Computed values

dissociative attachment of a free electron to CHCl2Br (gas phase, products CHClBr⁻ and Cl)
functional: CCSD(T)//ωB97X-D3(BJ)
remark: not checked against measurements
thermodynamic threshold (T = 0 K): 1.57 eV

the gas-phase ion-pair formation e⁻ + TiHF2 → TiHF⁺ + F⁻ + e⁻
functional: ωB97M-V//ωB97X-D3(BJ)
remark: not checked against measurements
thermodynamic threshold (T = 0 K): 10.60 eV

gas-phase dissociative ionization e⁻ + SiMe2(OEt) → SiMe2⁺ + OEt + 2 e⁻
functional: CCSD(T)//ωB97X-D3(BJ)
remark: not checked against measurements; a structure keeps a stray imaginary mode
thermodynamic threshold (T = 0 K): 11.62 eV

the gas-phase dissociative ionization e⁻ + Ir(EtCp)(CO) → Ir(CO)⁺ + EtCp + 2 e⁻
functional: r2SCAN-D4//ωB97X-D3(BJ)
remark: not checked against measurements; a ground state's spin is unsure
thermodynamic threshold (T = 0 K): 11.97 eV

electron-impact dissociative attachment of WSF2 gas forming WF2 and S⁻
functional: r2SCAN-D4//ωB97X-D3(BJ)
remark: not checked against measurements; a ground state's spin is unsure
thermodynamic threshold (T = 0 K): 3.74 eV

the gas-phase dissociative electron attachment e⁻ + InCl(OEt) → InCl + OEt⁻
functional: ωB97M-V//ωB97X-D3(BJ)
remark: not checked against measurements
thermodynamic threshold (T = 0 K): -0.56 eV

gas-phase dissociative ionization e⁻ + InMe2(OH2) → InMe(OH2)⁺ + CH3 + 2 e⁻
functional: ωB97M-V//ωB97X-D3(BJ)
remark: not checked against measurements
thermodynamic threshold (T = 0 K): 7.98 eV

the gas-phase dissociative ionization e⁻ + SiMe2(SMe) → SiMe2 + SMe⁺ + 2 e⁻
functional: B2GP-PLYP-D3(BJ)//ωB97X-D3(BJ)
remark: not checked against measurements
thermodynamic threshold (T = 0 K): 11.87 eV

electron-impact fragmentation of Sc(NH2)2 gas into the positive ion Sc(NH2)⁺ and the negative ion NH2⁻
functional: CCSD(T)//ωB97X-D3(BJ)
remark: not checked against measurements
thermodynamic threshold (T = 0 K): 9.61 eV

gas-phase dissociative ionization e⁻ + Zn(OH)(dmap) → Zn(dmap) + OH⁺ + 2 e⁻, dmap: 1-dimethylamino-2-propoxo
functional: B2GP-PLYP-D3(BJ)//ωB97X-D3(BJ)
remark: not checked against measurements
thermodynamic threshold (T = 0 K): 17.26 eV

appearance of F⁺ from gaseous GeHFCl2 under electron impact (co-products: GeHCl2 + 2 e⁻)
functional: PBE0-D3(BJ)//ωB97X-D3(BJ)
remark: not checked against measurements
thermodynamic threshold (T = 0 K): 22.53 eV

dissociative electron ionisation of an isolated BH3(CO) molecule into BH2(CO)⁺, atomic hydrogen and 2 outgoing electrons
functional: B2GP-PLYP-D3(BJ)//ωB97X-D3(BJ)
remark: not checked against measurements
thermodynamic threshold (T = 0 K): 11.73 eV